Computed values

Q: What does transition-state theory on rev-vdW-DF2//r2SCAN+rVV10 give for the reaction C8H17S* → C8H17* + S* at a full inhibitor layer of 1-octanethiol (bound by OctSH → C8H17S* + ½ H2; 5.7 per nm²) on bare Ru(0001) surface (1.57 nm² periodic slab model) (remark: r2SCAN+rVV10 missed its lab check on layers' densities and losses; the loss may only thin the layer; the product can fall back, so it assumes a further step that takes 1 s; the products may lie far above their lowest places; with estimated vibrations)?
A: The log10 of the net rate per site in s⁻¹ at 150 °C, for this reaction in the absence of competing ones is -4.3, the log10 of the net rate per site in s⁻¹ at 250 °C, for this reaction in the absence of competing ones is -3.5, the log10 of the net rate per site in s⁻¹ at 350 °C, for this reaction in the absence of competing ones is -3.0 and the log10 of the net rate per site in s⁻¹ at 450 °C, for this reaction in the absence of competing ones is -2.6.

Task: estimate the transition-state theory on HSE06-D3(BJ)//r2SCAN+rVV10 result for the reaction O-H* + Hf(NMe2)4 → O-Hf(NMe2)3* + HNMe2 (Hf(NMe2)4 = tetrakis(dimethylamido)hafnium) at a full inhibitor layer of 3-hexyne (bound by hexyne + H* → C6H11*; 2.8 per nm²), less one molecule per cell, on wurtzite CoO(0001) with 5.7 bridging OH per nm² (a model of native cobalt oxide) (1.40 nm² surface unit cell, gas-phase pressure of 10 Pa) (remark: not checked against measurements; from a constrained structure, not a true saddle; the top may be a constrained point on the way into the layer; with estimated vibrations).
Answer: Arrhenius Ea of the reaction from the adsorbed state at 250 °C 0.75 eV, log10 of the rate constant from the adsorbed state in s⁻¹ at 250 °C 4.9, log10 of the reverse rate constant in s⁻¹ at 250 °C 3.6 and log10 of the reactive sticking coefficient at 250 °C -6.2

Q: What does r2SCAN+rVV10 give for the reaction MoCl5 → MoCl4* + Cl* at a full inhibitor layer of butylphosphonic acid (bound by BuPO3H2 → PC4H10O3* + ½ H2; 4.8 per nm²) on bare Pt(111) surface (1.67 nm² periodic slab model) (remark: not checked against measurements; the inhibitors move aside, over an unknown barrier; the top may be a constrained point on the way into the layer)?
A: The energy of the transition state with respect to the separated reactants is 1.31 eV and the ΔETS = ETS(with inhibitor) − ETS(without inhibitor), best site on each surface is 4.41 eV.

Task: estimate the transition-state theory on r2SCAN+rVV10 result for the reaction Hf(NMe2)4 → HfC8H24N4(H)* (in which the surface's O-H bond parts, with what it took from the surface in brackets; Hf(NMe2)4 = tetrakis(dimethylamido)hafnium) at a full inhibitor layer of FC6H4NH2 (bound by FC6H4NH2 + OH* → C6H5NF* + H2O; 3.3 per nm²) on amorphous HfO₂ with 6.7 OH/nm² (1.19 nm² surface unit cell, gas-phase pressure of 10 Pa) (remark: not checked against measurements; one patch of a glass that a learned potential made; with estimated vibrations).
Answer: log10 of the pre-exponential factor for the reaction from the adsorbed state in s⁻¹ at 250 °C 9.6 and log10 of the rate constant from the adsorbed state in s⁻¹ at 250 °C 6.5

Q: What does r2SCAN+rVV10 give for the reaction Ru(EtCp)2 → C14H17Ru* + H* (by C-H scission; Ru(EtCp)2 = bis(ethylcyclopentadienyl)ruthenium) on bare Ta(110) surface (1.23 nm² periodic slab model) (remark: this method missed its lab check on barriers; the adsorbed molecule has a nearly broken bond)?
A: The activation energy from the adsorbed state is 1.03 eV.

Q: What does r2SCAN+rVV10 give for Mo(CO)6 adsorbed on a full inhibitor layer of (dimethylamino)dimethyl(octyl)silane (bound by SiMe2(nOct)(NMe2) → SiC11H26N* + CH3*; 1.3 per nm²) on bare W(110) (1.48 nm² cell) (remark: it binds more strongly between the inhibitors)?
A: The shortest oxygen–hydrogen distance, from the molecule to an inhibitor is 2.63 angstrom, the height of the precursor's Mo relative to the undisturbed layer's topmost non-H atom is 0.0 angstrom and the net QTAIM (Bader) charge of the adsorbed species is -0.04 e.

Q: What does HSE06-D3(BJ)//r2SCAN+rVV10 give for the reaction Ru(EtCp)2 → Ru(EtCp)* + EtCp* (opening one of the surface's Si-N bonds; Ru(EtCp)2 = bis(ethylcyclopentadienyl)ruthenium) on a-Si₃N₄ with 4.3 F/nm² and 4.3 NH/nm² (1.16 nm² periodic slab model) (remark: r2SCAN+rVV10 missed its lab check on barriers; its edge-sharing tetrahedra may be unusually reactive; one patch of a glass that a learned potential made; the slab has a lower form)?
A: The energy of the transition state with respect to the separated reactants is 2.00 eV.

Q: What does rev-vdW-DF2//r2SCAN+rVV10 give for the reaction Mo(NtBu)2(NMe2)* + H2 → MoH(NtBu)(NHtBu)(NMe2)* on OH-terminated a-Ta₂O₅ (4.7 groups/nm²) following O–H* + Mo[NC(CH3)3]2[N(CH3)2]2(g) → O–Mo[NC(CH3)3]2[N(CH3)2]* + HN(CH3)2(g) (1.27 nm² periodic slab model) (remark: not checked against measurements; one patch of a glass that a learned potential made; the reference surface relaxed to a lower form; the slab has a lower form)?
A: The activation energy from the adsorbed state is 1.46 eV, the energy of the transition state with respect to the separated reactants is 1.41 eV and the reaction energy to the adsorbed products, relative to the separated reactants is -0.02 eV.

Q: What does r2SCAN+rVV10 give for the reaction C4H10O3P* + H2O → BuPO3H2 + OH* at a full inhibitor layer of butylphosphonic acid (bound by BuPO3H2 → PC4H10O3* + H*; 3.8 per nm²) on bare (001) face of TiSi₂ in the C54 structure (Strukturbericht notation) (1.57 nm² periodic slab model) (remark: this method missed its lab check on layers' densities and losses; includes a rearrangement of the surface; the saddle may be that of another motion; the slab has a lower form)?
A: The activation energy from the adsorbed state is 0.94 eV.

Task: estimate the transition-state theory on r2SCAN+rVV10 result for the reaction C2H5O* + H2O → EtOH + OH* at a full inhibitor layer of ethanol (bound by EtOH → C2H5O* + ½ H2; 5.4 per nm²) on bare Co(0001) (1.47 nm² cell, gas at 10 Pa) (remark: this method missed its lab check on layers' densities and losses; includes a rearrangement of the surface; the loss may only thin the layer; the top comes before the co-reactant splits).
Answer: log10 of the net rate per site in s⁻¹ at 150 °C, for this reaction in the absence of competing ones -2.3, log10 of the net rate per site in s⁻¹ at 250 °C, for this reaction in the absence of competing ones -1.8, log10 of the net rate per site in s⁻¹ at 350 °C, for this reaction in the absence of competing ones -1.4 and log10 of the net rate per site in s⁻¹ at 450 °C, for this reaction in the absence of competing ones -1.1

Task: estimate the transition-state theory on HSE06-D3(BJ)//r2SCAN+rVV10 result for the reaction O-H* + TiI4 → O-TiI3* + HI at a full inhibitor layer of (dimethylamino)trimethylsilane (bound by SiMe3(NMe2) + H* → SiC3H9* + C2H7N; 2.8 per nm²), less one molecule per cell, on amorphous SiO₂ with 4.1 OH/nm² (1.45 nm² surface unit cell, gas-phase pressure of 10 Pa) (remark: not checked against measurements; one patch of a glass that a learned potential made; the slab has a lower form; with estimated vibrations).
Answer: Arrhenius Ea of the reaction from the adsorbed state at 400 °C 0.74 eV, log10 of the rate constant from the adsorbed state in s⁻¹ at 400 °C 7.4, log10 of the reverse rate constant in s⁻¹ at 400 °C 9.5, log10 of the desorption rate constant of the gaseous product in s⁻¹ at 400 °C 12.9 and log10 of the reactive sticking coefficient at 400 °C -4.9

Task: estimate the r2SCAN+rVV10 result for the reaction [C6H5N]H* + SiH2(NEt2)2 → [C6H5N]SiH2(NEt2)* + HNEt2 (SiH2(NEt2)2 = bis(diethylamino)silane) at a full inhibitor layer of aniline (bound by aniline → C6H6N* + ½ H2; 5.4 per nm²), less one molecule per cell, on bare Cu(111) surface (1.48 nm² periodic slab model) (remark: an unconfirmed saddle).
Answer: shorter reacting H-N distance at the transition state 1.19 angstrom, TS H···N distance, longer reacting contact 1.40 angstrom, shorter reacting Si-N distance at the transition state 1.82 angstrom and TS Si···N distance, longer reacting contact 3.17 angstrom

Task: estimate the RPBE//r2SCAN+rVV10 result for the reaction Ru(chd)(CO)2* + H2 → Ru(chd)(CO)(H2)* + CO on TiN(111), with a full layer of O in the places of the next N, and H on one O in three, carrying the product of Ru(chd)(CO)3 → Ru(chd)(CO)2* + CO (0.93 nm² periodic slab model) (remark: not checked against measurements).
Answer: reaction energy to the adsorbed products, relative to the separated reactants 1.42 eV, ΔE, separated reactants → separated products 1.29 eV and energy required to desorb the gaseous product -0.13 eV

Q: What does r2SCAN+rVV10 give for a full inhibitor layer of (dimethylamino)trimethylsilane (bound by SiMe3(NMe2) → SiC5H14N* + ½ H2) on bare cubic TaN(100), distorted (1.54 nm² cell, 1.9 molecules per nm²) (remark: its electronic state is in doubt)?
A: The maximum opening diameter after the weakest-bound molecule is lost is 5.1 angstrom, the vdW surface coverage fraction is 0.79, the diameter of the largest pinhole in the layer is 4.8 angstrom and the average elevation of the molecules' outermost atoms above the surface is 5.0 angstrom.

Q: What does r2SCAN+rVV10 give for bis(ethylcyclopentadienyl)ruthenium adsorbed on a full inhibitor layer of (dimethylamino)trimethylsilane (bound by SiMe3(NMe2) + H* → SiC3H9* + C2H7N; 2.8 per nm²), less one molecule per cell, on OH-terminated wurtzite ZnO(0001) with a bridging hydroxyl density of 5.6 nm⁻² (1.44 nm² periodic slab model) (remark: the polar slab has an unscreened field)?
A: The nearest-neighbor distance from the molecule's Ru to surface H is 2.72 angstrom, the height of the precursor's Ru relative to the undisturbed layer's topmost non-H atom is 0.8 angstrom and the net QTAIM (Bader) charge of the adsorbed species is 0.01 e.

Task: estimate the optB88-vdW//r2SCAN+rVV10 result for tetrakis(dimethylamido)hafnium adsorbed on rutile SnO₂(110) bearing 4.7 on-top (terminal) OH and 4.7 bridging OH per square nanometre (1.29 nm² periodic slab model) (remark: not checked against measurements; a lower, reacted state exists; an electron probably moves on adsorption; sensitive to the slab's thickness).
Answer: molecular ΔE_ads (negative for binding) -1.66 eV

Q: What does transition-state theory on r2SCAN+rVV10 give for the reaction Ru(cymene)(chd) → Ru(cymene)* + chd* (Ru(cymene)(chd) = (1,3-cyclohexadiene)(p-cymene)ruthenium) on bare Mo(110) surface (1.12 nm² surface unit cell, gas-phase pressure of 10 Pa) (remark: this method missed its lab check on sticking probabilities; a higher saddle may lie on the way; crowded by its periodic images; the adsorbed molecule has a nearly broken bond; with estimated vibrations)?
A: The log10 of the pre-exponential factor for the reaction from the adsorbed state in s⁻¹ at 250 °C is 12.4 and the log10 of the rate constant from the adsorbed state in s⁻¹ at 250 °C is -6.5.

Q: What does rev-vdW-DF2//r2SCAN+rVV10 give for the reaction HfCp(NMe2)3 → Hf(C5H5)(NMe2)2* + NMe2* (with further changes of bonds; HfCp(NMe2)3 = (cyclopentadienyl)tris(dimethylamido)hafnium) on amorphous InGaZnO4 with 6.9 OH per nm² (1.16 nm² cell) (remark: not checked against measurements; one patch of a glass that a learned potential made; other bonds change too; the slab has a lower form)?
A: The reaction energy to the adsorbed products, relative to the separated reactants is -1.23 eV.

Q: What does HSE06-D3(BJ)//r2SCAN+rVV10 give for the reaction MoCl5 → MoCl4* + Cl* at a full inhibitor layer of butylphosphonic acid (bound by BuPO3H2 + OH* → PC4H10O3* + H2O; 3.4 per nm²), less one molecule per cell, on model native oxide of Mo: a-MoO₃, 4.1 OH nm⁻² (1.46 nm² periodic slab model) (remark: not checked against measurements; a product has no bond to the surface, and might desorb; a surface atom is drawn up, over an unknown barrier; its electronic state is in doubt; may be too low, as electrons probably enter the slab's coarsely sampled conduction band; one patch of a glass that a learned potential made; the reference layer relaxed to a lower form)?
A: The reaction energy to the adsorbed products, relative to the separated reactants is -0.63 eV.

Q: What does transition-state theory on rev-vdW-DF2//r2SCAN+rVV10 give for the reaction Si-H* + Hf(NEtMe)4 → Si-NEtMe* + HfH(NEtMe)3 (Hf(NEtMe)4 = tetrakis(ethylmethylamido)hafnium) on Si(110) at 1 ML H coverage (one H on every top-layer Si) (1.25 nm² surface unit cell, gas-phase pressure of 10 Pa) (remark: this method missed its lab check on sticking probabilities; crowded by its periodic images; from a constrained structure, not a true saddle; with estimated vibrations)?
A: The log10 of the rate constant from the adsorbed state in s⁻¹ at 250 °C is -1.8.

Task: estimate the transition-state theory on r2SCAN+rVV10 result for the reaction Ru(C5H5)* + H2 → RuH(C5H5)* + H* (with that H on an atom that held the fragment) on amorphous WO3 with 4.1 OH per nm² (a model of tungsten's native oxide), carrying the product of O-H* + RuCp2 → O-Ru(C5H5)* + CpH (1.46 nm² surface unit cell, gas-phase pressure of 10 Pa) (remark: not checked against measurements; one patch of a glass that a learned potential made; the path was followed in a higher electronic state; the precursor's own reaction is doubtful; the product can fall back, so it assumes a further step that takes 1 s).
Answer: log10 of the net rate per site in s⁻¹ at 150 °C, for this reaction in the absence of competing ones -21.9, log10 of the net rate per site in s⁻¹ at 250 °C, for this reaction in the absence of competing ones -19.7, log10 of the net rate per site in s⁻¹ at 350 °C, for this reaction in the absence of competing ones -18.2 and log10 of the net rate per site in s⁻¹ at 450 °C, for this reaction in the absence of competing ones -17.2

Task: estimate the optB88-vdW//r2SCAN+rVV10 result for the reaction MoO2Br* + H2 → MoHOBr(OH)* on hydroxylated monoclinic ZrO₂(1̄11) slab with 4.5 bridging OH groups per square nanometre, bearing the O-H* + MoO₂Br₂ → O-MoO₂Br* + HBr product (1.33 nm² periodic slab model) (remark: not checked against measurements).
Answer: activation energy from the adsorbed state 1.81 eV, energy of the transition state with respect to the separated reactants 1.63 eV and reaction energy to the adsorbed products, relative to the separated reactants 0.48 eV

Q: What does r2SCAN+rVV10 give for the reaction O-H* + SiHCl3 → O-SiCl3* + H2 on amorphous Al₂O₃ with 7.2 OH/nm² (1.11 nm² periodic slab model) (remark: this method missed its lab check on barriers; a higher saddle may lie on the way; includes a surface proton's move; one patch of a glass that a learned potential made; other bonds change too; the slab has a lower form)?
A: The activation energy from the adsorbed state is 0.66 eV.

Task: estimate the transition-state theory on r2SCAN+rVV10 (no better than guessing on published processes) result for the initial uptake of (2,4-dimethylpentadienyl)(ethylcyclopentadienyl)ruthenium with no inhibitor on pair of bare Ru(0001) and, as its reference, amorphous Ta₂O₅ with 4.7 OH/nm² (precursor gas at 10 Pa) (remark: this method missed its lab check on sticking probabilities; first steps on ideal surfaces, not a film's selectivity; one patch of a glass that a learned potential made; the limits are for a further step that takes 1 s or no time; the slab has a lower form; this approach missed its lab check on selectivity; uptake on Ru(0001) may be too high; uptake on Ta2O5 may be too low).
Answer: upper limit of the log10 uptake-rate ratio Ru(0001)/Ta₂O₅ at 150 °C 8.3